DFT results

When an atomic O adlayer on Mo/N-terminated β-Mo₂N(001) (1.08 nm² cell) is calculated with rev-vdW-DF2 (remark: not checked against measurements), the average formation energy per adsorbed species at 0.9 per square nanometre, relative to O₂ in the gas phase is -3.32 eV, the average formation energy per adsorbed species at 3.7 per square nanometre, relative to O₂ in the gas phase is -3.19 eV, the average formation energy per adsorbed species at 5.6 per square nanometre, relative to O₂ in the gas phase is -3.19 eV, the average formation energy per adsorbed species at 7.4 per square nanometre, relative to O₂ in the gas phase is -3.07 eV, the average formation energy per adsorbed species at 9.3 per square nanometre, relative to O₂ in the gas phase is -3.02 eV and the average formation energy per adsorbed species at 11.1 per square nanometre, relative to O₂ in the gas phase is -2.93 eV.
When an O atom (bonded to 1 In and 2 Zn; 3.46 Å from the defect) at an O vacancy holding one H (charge -1; as H on metal; the missing O was bonded to 3 In; nearest metals In at 1.9 Å, In at 2.2 Å, In at 2.4 Å, In at 2.5 Å and Ga at 3.6 Å) in amorphous indium gallium zinc oxide with an atomic ratio of In:Ga:Zn = 5:1:6 is calculated with r2SCAN (remark: not checked against measurements; a learned potential made the glass; it may ionize in a larger cell; metals trap two of the electrons, and in HSE06 such forms are almost never as stable as charge +1; includes a lasting rearrangement of the glass; without the cell's charged background, about 0.2 eV higher per unit of positive charge; with the core hole its sign may differ), the initial-state ΔBE(O 1s) vs. the O mean in the defect-free film is -0.21 eV and the initial-state ΔBE(O 1s) vs. the same atom without the defect is 0.17 eV.